GaCoGe (space group P4/nmm), (100) surface plane, slab thickness = 9.8 Å | PBEsol | work function φ 4.83 eV
Al3AgNi (space group R3m), (11-20) surface plane, slab thickness = 5.7 Å | BEEF-vdW | work function φ 4.47 eV
AlZnAuSc (space group F-43m), (110) surface plane, slab thickness = 11.4 Å | PBEsol | work function φ 4.25 eV
Ga2Ni8Sb (space group C2/m), (001) surface plane, slab thickness = 10.9 Å | HSEsol | work function φ 4.55 eV
SnAgBa (space group P4/nmm), (100) surface plane, slab thickness = 4.9 Å | PBEsol+SOC | work function φ 2.83 eV
Sn7Au2Ni4 (space group C2/m), (100) surface plane, slab thickness = 13.2 Å | vdW-DF2 | work function φ 4.40 eV
Ga2Au3Pd3 (space group P-62m), (10-10) surface plane, slab thickness = 18.3 Å | r2SCAN | work function φ 4.81 eV
CoRhMnTi (space group F-43m), (110) surface plane, slab thickness = 6.3 Å | BEEF-vdW | work function φ 4.69 eV